Relaxed structures from a DFT study of interstitial F at the Ga core of the Lomer edge dislocation in GaAs (F-43m)

They can include metastable forms and reference structures, such as a clean host or a free molecule. Learned potentials proposed many of the starting structures, and made any amorphous part.

The defect in the dipole's cell (As280FGa280, charge -3), relaxed in r2SCAN:
561
Lattice="19.9079 -20.1493 -2.0116 19.9108 20.1493 1.9971 0 0 16.0337" pbc="T T T"
Ga 19.94 -17.997 -0.007
As 22.027 -16.562 -0.007
As 18.079 -16.488 -0.006
Ga 24.432 -12.292 -0.001
Ga 20.451 -12.235 -0.005
Ga 16.547 -12.138 -0.006
Ga 12.631 -11.979 -0.003
As 26.506 -10.889 -0.016
As 22.462 -10.802 -0.008
As 10.615 -10.672 -0.002
As 14.638 -10.676 -0.005
As 18.534 -10.747 -0.007
Ga 8.63 -6.672 0
Ga 12.602 -6.673 -0.005
Ga 16.501 -6.555 -0.005
Ga 20.376 -6.467 -0.007
Ga 24.393 -6.463 -0.009
Ga 28.488 -6.398 -0.01
Ga 32.565 -6.398 -0.011
As 10.617 -5.366 -0.003
As 6.725 -5.222 -0.001
As 14.504 -5.218 -0.003
As 18.36 -5.031 -0.006
As 22.327 -5.021 -0.008
As 26.372 -4.978 -0.007
As 34.679 -4.977 -0.015
As 30.526 -4.88 -0.011
Ga 9.384 -1.207 0.006
Ga 11.825 -1.224 0.001
Ga 5.575 -0.802 0.002
Ga 15.685 -0.819 -0.012
Ga 1.538 -0.737 0
Ga 19.694 -0.732 -0.007
Ga 23.737 -0.694 -0.006
Ga 37.315 -0.692 -0.015
Ga 27.793 -0.628 -0.01
Ga 33.255 -0.627 -0.011
As 7.745 0.564 0.066
As 10.72 3.05 1.909
As 19.546 -19.4 1.996
Ga 18.303 -15.079 1.999
Ga 22.258 -15.134 1.995
As 20.333 -13.656 1.998
As 24.344 -13.746 1.997
As 16.475 -13.514 1.998
Ga 18.534 -9.353 1.998
Ga 22.465 -9.357 1.997
Ga 26.506 -9.406 1.992
Ga 10.615 -9.329 2.003
Ga 14.629 -9.33 2
As 8.605 -8.014 2.005
As 12.625 -8.014 2.001
As 16.579 -7.927 1.999
As 20.475 -7.893 1.997
As 24.474 -7.925 1.995
As 28.509 -7.893 1.993
Ga 10.619 -4.032 1.999
Ga 6.838 -3.858 2.003
Ga 14.385 -3.85 2
Ga 18.163 -3.614 1.998
Ga 22.137 -3.587 1.996
Ga 26.237 -3.517 1.997
Ga 34.813 -3.515 1.99
Ga 30.525 -3.377 1.993
As 8.794 -2.522 1.995
As 12.434 -2.505 2.004
As 5.107 -2.218 1.994
As 16.113 -2.206 1.999
As 20.052 -2.139 1.997
As 24.066 -2.115 1.999
As 36.983 -2.114 1.989
As 28.223 -2.012 1.994
As 32.825 -2.012 1.993
Ga 13.083 1.92 1.975
Ga 4.035 2.101 1.996
Ga 17.181 2.112 1.998
Ga 21.196 2.153 1.999
Ga 25.106 2.217 1.996
Ga 35.941 2.217 1.992
Ga 28.789 2.671 1.998
Ga 32.259 2.671 1.991
As 6.186 3.464 1.985
As 15.012 3.48 2.006
As 19.105 3.588 2.001
As 23.057 3.662 1.997
As 26.767 3.931 1.997
As 34.281 3.932 1.992
As 30.524 4.271 1.995
Ga 8.608 7.731 1.999
Ga 12.649 7.692 2.044
Ga 16.709 7.864 2.004
Ga 20.691 7.915 1.998
Ga 24.594 8.011 1.998
Ga 28.511 8.17 1.996
As 10.633 9.235 1.998
As 14.635 9.258 2.001
As 18.681 9.348 1.998
As 22.608 9.401 1.998
As 26.503 9.473 1.998
Ga 24.64 13.591 1.996
Ga 16.75 13.688 1.999
Ga 20.763 13.679 1.997
As 18.815 15.128 1.999
As 22.778 15.113 1.996
Ga 8.192 1.994 2.155
F 8.587 3.297 3.886
Ga 19.945 -17.997 4
As 22.036 -16.564 3.997
As 18.082 -16.488 4.003
Ga 24.431 -12.29 3.992
Ga 20.451 -12.235 4.001
Ga 16.547 -12.138 4.002
Ga 12.631 -11.979 4.005
As 26.506 -10.888 4.001
As 22.461 -10.801 4.003
As 10.615 -10.672 4.007
As 14.638 -10.676 4.004
As 18.533 -10.747 4.002
Ga 8.631 -6.67 4.009
Ga 12.6 -6.67 4.005
Ga 16.5 -6.555 4.003
Ga 20.376 -6.467 4.001
Ga 24.393 -6.463 3.999
Ga 28.488 -6.398 3.998
Ga 32.565 -6.398 3.996
As 10.616 -5.361 4.008
As 6.724 -5.22 4.009
As 14.503 -5.216 4.004
As 18.359 -5.03 4.002
As 22.327 -5.021 4
As 26.372 -4.978 4.002
As 34.679 -4.976 3.994
As 30.526 -4.88 3.998
Ga 9.379 -1.258 4.01
Ga 11.819 -1.222 4.005
Ga 5.524 -0.854 4.013
Ga 15.669 -0.807 4.002
Ga 1.538 -0.731 4.009
Ga 19.69 -0.731 4.001
Ga 23.735 -0.693 4.003
Ga 37.313 -0.692 3.994
Ga 27.792 -0.628 3.998
Ga 33.254 -0.627 3.998
As 7.688 0.452 4.023
As 13.479 0.539 3.999
As 3.67 0.695 4.009
As 17.553 0.703 4.001
As 21.589 0.751 4.003
As 25.61 0.842 4
As 35.438 0.842 3.997
As 29.279 1.333 4.002
As 31.769 1.334 3.996
Ga 10.344 4.394 3.983
Ga 6.425 4.895 3.997
Ga 14.793 4.949 4.002
Ga 18.882 5.014 4.004
Ga 22.835 5.071 4.001
Ga 26.678 5.303 4.002
Ga 34.372 5.303 3.996
Ga 30.525 5.57 3.999
As 12.59 6.164 4.003
As 8.562 6.263 4.004
As 16.797 6.408 4.004
As 20.804 6.494 4.001
As 24.664 6.635 4.003
As 28.516 6.836 4.001
As 32.534 6.836 3.998
Ga 10.619 10.736 4.004
Ga 14.643 10.743 4.005
Ga 18.676 10.793 4.002
Ga 22.607 10.796 4.002
Ga 26.513 10.82 4.002
As 16.67 12.228 4.003
As 24.562 12.221 4.002
As 12.637 12.255 4.005
As 20.665 12.255 4.003
Ga 22.973 16.528 3.998
Ga 19.004 16.563 4.004
As 21.087 18.008 4.003
As 19.55 -19.399 6.004
Ga 18.307 -15.079 6.006
Ga 22.261 -15.14 6
As 20.34 -13.656 6.006
As 24.347 -13.739 6.001
As 16.478 -13.515 6.007
Ga 18.534 -9.353 6.006
Ga 22.465 -9.356 6.006
Ga 26.503 -9.404 6.002
Ga 10.615 -9.329 6.011
Ga 14.629 -9.33 6.008
As 8.606 -8.014 6.013
As 12.625 -8.014 6.01
As 16.579 -7.927 6.007
As 20.475 -7.893 6.006
As 24.473 -7.923 6.006
As 28.509 -7.894 6.002
Ga 10.62 -4.034 6.017
Ga 6.838 -3.861 6.017
Ga 14.385 -3.851 6.008
Ga 18.163 -3.614 6.005
Ga 22.137 -3.588 6.004
Ga 26.236 -3.517 6.006
Ga 34.813 -3.516 5.999
Ga 30.525 -3.376 6.002
As 8.794 -2.526 6.023
As 12.434 -2.505 6.008
As 5.104 -2.224 6.027
As 16.112 -2.206 6.005
As 20.052 -2.139 6.005
As 24.066 -2.115 6.007
As 36.982 -2.114 5.998
As 28.223 -2.012 6.003
As 32.824 -2.012 6.002
Ga 8.168 1.908 5.963
Ga 13.056 1.918 6.018
Ga 4.049 2.103 6.017
Ga 17.172 2.112 6.003
Ga 21.192 2.153 6.007
Ga 25.105 2.218 6.004
Ga 35.943 2.217 6.001
Ga 28.789 2.671 6.006
Ga 32.26 2.672 5.999
As 6.218 3.46 6.014
As 14.996 3.477 5.997
As 19.099 3.588 6.007
As 23.055 3.662 6.005
As 26.767 3.931 6.006
As 34.282 3.931 6
As 30.524 4.271 6.003
Ga 8.607 7.732 6.007
Ga 12.648 7.692 5.962
Ga 16.708 7.864 6.004
Ga 20.691 7.915 6.005
Ga 24.594 8.011 6.007
Ga 28.511 8.17 6.005
As 10.633 9.235 6.009
As 14.635 9.258 6.009
As 18.681 9.348 6.006
As 22.608 9.402 6.007
As 26.503 9.473 6.006
Ga 24.639 13.592 6.006
Ga 16.75 13.688 6.007
Ga 20.765 13.681 6.007
As 18.815 15.129 6.008
As 22.779 15.116 6.006
As 10.656 3.046 6.071
Ga 19.95 -17.998 8.008
As 22.044 -16.562 8.007
As 18.087 -16.488 8.011
Ga 24.436 -12.289 8.005
Ga 20.453 -12.236 8.01
Ga 16.548 -12.138 8.011
Ga 12.631 -11.979 8.014
As 26.514 -10.899 8.003
As 22.464 -10.802 8.01
As 10.615 -10.672 8.015
As 14.639 -10.676 8.013
As 18.535 -10.748 8.01
Ga 8.631 -6.672 8.018
Ga 12.602 -6.674 8.016
Ga 16.501 -6.555 8.011
Ga 20.376 -6.467 8.009
Ga 24.394 -6.463 8.009
Ga 28.488 -6.398 8.006
Ga 32.565 -6.397 8.006
As 10.618 -5.366 8.02
As 6.724 -5.224 8.021
As 14.504 -5.218 8.011
As 18.359 -5.03 8.01
As 22.327 -5.021 8.009
As 26.372 -4.978 8.01
As 34.679 -4.976 8.003
As 30.526 -4.88 8.006
Ga 9.388 -1.228 8.019
Ga 11.827 -1.229 8.014
Ga 5.554 -0.818 8.026
Ga 15.68 -0.817 8.013
Ga 1.537 -0.736 8.018
Ga 19.692 -0.731 8.009
Ga 23.736 -0.693 8.011
Ga 37.315 -0.692 8.002
Ga 27.792 -0.627 8.007
Ga 33.255 -0.627 8.006
As 7.734 0.531 8.01
As 13.491 0.525 8.013
As 3.672 0.694 8.018
As 17.554 0.703 8.007
As 21.59 0.751 8.011
As 25.61 0.843 8.008
As 35.44 0.843 8.005
As 29.28 1.334 8.01
As 31.77 1.334 8.004
Ga 10.643 4.622 8.015
Ga 6.401 4.901 8.008
Ga 14.828 4.909 8.006
Ga 18.881 5.011 8.011
Ga 22.834 5.071 8.009
Ga 26.677 5.303 8.01
Ga 34.374 5.304 8.004
Ga 30.526 5.571 8.007
As 8.589 6.199 8.001
As 12.659 6.218 8.003
As 16.795 6.41 8.01
As 20.802 6.494 8.009
As 24.663 6.634 8.011
As 28.516 6.835 8.009
As 32.535 6.836 8.007
Ga 10.623 10.737 8.009
Ga 14.641 10.744 8.01
Ga 18.676 10.793 8.01
Ga 22.606 10.796 8.011
Ga 26.513 10.82 8.01
As 16.669 12.227 8.012
As 24.561 12.221 8.011
As 12.638 12.258 8.014
As 20.665 12.255 8.011
Ga 22.969 16.524 8.017
Ga 19.003 16.563 8.012
As 21.086 18.008 8.01
As 19.552 -19.398 10.013
Ga 18.309 -15.079 10.015
Ga 22.262 -15.14 10.012
As 20.341 -13.656 10.015
As 24.349 -13.74 10.011
As 16.479 -13.515 10.015
Ga 18.535 -9.353 10.014
Ga 22.467 -9.356 10.013
Ga 26.509 -9.412 10.01
Ga 10.616 -9.329 10.02
Ga 14.63 -9.33 10.018
As 8.606 -8.015 10.023
As 12.626 -8.015 10.02
As 16.58 -7.927 10.016
As 20.477 -7.893 10.013
As 24.477 -7.928 10.012
As 28.508 -7.895 10.01
Ga 10.616 -4.028 10.021
Ga 6.841 -3.858 10.023
Ga 14.387 -3.855 10.016
Ga 18.166 -3.617 10.015
Ga 22.138 -3.587 10.012
Ga 26.237 -3.517 10.014
Ga 34.814 -3.515 10.007
Ga 30.525 -3.376 10.01
As 8.792 -2.513 10.022
As 12.437 -2.51 10.017
As 5.113 -2.214 10.026
As 16.115 -2.211 10.015
As 20.053 -2.139 10.013
As 24.067 -2.115 10.015
As 36.984 -2.113 10.006
As 28.223 -2.011 10.011
As 32.825 -2.011 10.01
Ga 8.175 1.895 10.02
Ga 13.047 1.91 10.014
Ga 4.055 2.1 10.02
Ga 17.176 2.104 10.012
Ga 21.192 2.152 10.015
Ga 25.104 2.218 10.012
Ga 35.947 2.218 10.009
Ga 28.79 2.671 10.015
Ga 32.261 2.672 10.008
As 10.618 3.1 10.02
As 6.241 3.466 10.019
As 14.991 3.468 10.014
As 19.097 3.587 10.016
As 23.054 3.662 10.013
As 26.767 3.931 10.014
As 34.284 3.931 10.008
As 30.526 4.271 10.011
Ga 8.606 7.7 10.008
Ga 12.637 7.711 10.01
Ga 16.707 7.861 10.015
Ga 20.69 7.914 10.014
Ga 24.593 8.011 10.015
Ga 28.511 8.17 10.013
As 10.618 9.231 10.014
As 14.634 9.257 10.017
As 18.679 9.347 10.014
As 22.607 9.401 10.015
As 26.503 9.473 10.014
Ga 24.639 13.589 10.017
Ga 16.75 13.689 10.016
Ga 20.762 13.678 10.017
As 18.815 15.129 10.016
As 22.777 15.111 10.019
Ga 19.949 -17.997 12.018
As 22.044 -16.562 12.017
As 18.087 -16.488 12.02
Ga 24.435 -12.286 12.016
Ga 20.452 -12.236 12.019
Ga 16.549 -12.139 12.019
Ga 12.632 -11.98 12.022
As 26.515 -10.899 12.016
As 22.463 -10.801 12.017
As 10.616 -10.673 12.024
As 14.64 -10.678 12.021
As 18.535 -10.748 12.018
Ga 8.631 -6.67 12.027
Ga 12.599 -6.669 12.023
Ga 16.501 -6.556 12.02
Ga 20.377 -6.469 12.017
Ga 24.394 -6.463 12.015
Ga 28.489 -6.399 12.016
Ga 32.565 -6.397 12.013
As 10.615 -5.359 12.028
As 6.726 -5.219 12.028
As 14.504 -5.218 12.021
As 18.361 -5.033 12.018
As 22.328 -5.022 12.016
As 26.372 -4.978 12.018
As 34.679 -4.976 12.01
As 30.526 -4.88 12.014
Ga 9.394 -1.237 12.027
Ga 11.831 -1.235 12.024
Ga 5.551 -0.822 12.031
Ga 15.679 -0.816 12.018
Ga 1.539 -0.735 12.026
Ga 19.694 -0.734 12.018
Ga 23.736 -0.694 12.019
Ga 37.316 -0.692 12.01
Ga 27.792 -0.627 12.015
Ga 33.256 -0.626 12.015
As 7.746 0.528 12.036
As 13.483 0.529 12.019
As 3.677 0.699 12.026
As 17.555 0.701 12.017
As 21.59 0.751 12.02
As 25.611 0.843 12.016
As 35.442 0.843 12.014
As 29.28 1.333 12.019
As 31.771 1.334 12.012
Ga 10.621 4.621 12.019
Ga 6.407 4.904 12.023
Ga 14.828 4.91 12.019
Ga 18.882 5.01 12.02
Ga 22.833 5.07 12.018
Ga 26.677 5.303 12.018
Ga 34.375 5.303 12.013
Ga 30.526 5.57 12.016
As 8.587 6.203 12.021
As 12.652 6.21 12.019
As 16.795 6.41 12.02
As 20.801 6.494 12.018
As 24.663 6.634 12.019
As 28.517 6.835 12.017
As 32.536 6.836 12.015
Ga 10.618 10.733 12.021
Ga 14.64 10.745 12.02
Ga 18.675 10.792 12.019
Ga 22.606 10.795 12.02
Ga 26.513 10.819 12.019
As 16.668 12.227 12.019
As 24.561 12.219 12.021
As 12.635 12.254 12.021
As 20.664 12.253 12.021
Ga 22.975 16.529 12.022
Ga 19.004 16.561 12.021
As 21.088 18.008 12.02
As 19.55 -19.4 14.021
Ga 18.307 -15.079 14.024
Ga 22.259 -15.14 14.023
As 20.339 -13.655 14.023
As 24.345 -13.735 14.018
As 16.478 -13.515 14.023
Ga 18.535 -9.353 14.023
Ga 22.466 -9.357 14.022
Ga 26.504 -9.404 14.017
Ga 10.616 -9.33 14.028
Ga 14.63 -9.331 14.024
As 8.606 -8.015 14.029
As 12.626 -8.016 14.025
As 16.579 -7.927 14.024
As 20.476 -7.893 14.022
As 24.473 -7.923 14.019
As 28.509 -7.894 14.018
Ga 10.614 -4.023 14.032
Ga 6.843 -3.853 14.032
Ga 14.386 -3.854 14.026
Ga 18.167 -3.618 14.021
Ga 22.139 -3.588 14.02
Ga 26.237 -3.517 14.022
Ga 34.814 -3.516 14.015
Ga 30.526 -3.376 14.019
As 8.792 -2.504 14.038
As 12.437 -2.508 14.032
As 5.117 -2.208 14.038
As 16.117 -2.212 14.02
As 20.054 -2.14 14.022
As 24.067 -2.115 14.024
As 36.984 -2.114 14.014
As 28.223 -2.012 14.019
As 32.825 -2.011 14.018
Ga 13.05 1.911 14.023
Ga 4.055 2.1 14.033
Ga 17.178 2.104 14.023
Ga 21.193 2.152 14.024
Ga 25.105 2.218 14.021
Ga 35.947 2.218 14.018
Ga 28.79 2.671 14.023
Ga 32.261 2.672 14.016
As 10.622 3.099 14.016
As 6.242 3.464 14.024
As 14.994 3.468 14.023
As 19.098 3.587 14.025
As 23.055 3.662 14.022
As 26.767 3.931 14.022
As 34.284 3.931 14.017
As 30.526 4.271 14.02
Ga 8.607 7.697 14.036
Ga 12.641 7.715 14.026
Ga 16.709 7.862 14.025
Ga 20.69 7.913 14.022
Ga 24.593 8.01 14.023
Ga 28.511 8.169 14.021
As 10.619 9.231 14.027
As 14.636 9.26 14.024
As 18.679 9.347 14.023
As 22.607 9.4 14.023
As 26.503 9.471 14.023
Ga 24.641 13.592 14.024
Ga 16.75 13.688 14.024
Ga 20.765 13.68 14.025
As 18.815 15.128 14.024
As 22.781 15.115 14.025
Ga 8.174 1.887 14.06
As 13.501 0.521 16.02
As 3.672 0.69 16.032
As 17.558 0.702 16.028
As 21.592 0.751 16.028
As 25.611 0.842 16.025
As 35.44 0.842 16.021
As 29.28 1.333 16.027
As 31.77 1.334 16.02
Ga 10.665 4.629 16.012
Ga 6.396 4.903 16.03
Ga 14.835 4.911 16.03
Ga 18.884 5.011 16.03
Ga 22.835 5.07 16.026
Ga 26.678 5.303 16.027
Ga 34.374 5.303 16.021
Ga 30.526 5.57 16.024
As 8.594 6.193 16.042
As 12.669 6.226 16.031
As 16.8 6.412 16.03
As 20.804 6.494 16.027
As 24.664 6.634 16.028
As 28.517 6.835 16.026
As 32.535 6.836 16.023
Ga 10.624 10.737 16.033
Ga 14.641 10.744 16.033
Ga 18.675 10.792 16.027
Ga 22.606 10.795 16.027
Ga 26.513 10.818 16.027
As 16.669 12.227 16.028
As 24.562 12.219 16.026
As 12.638 12.257 16.029
As 20.665 12.254 16.027
Ga 22.978 16.532 16.029
Ga 19.004 16.561 16.028
As 21.088 18.007 16.027
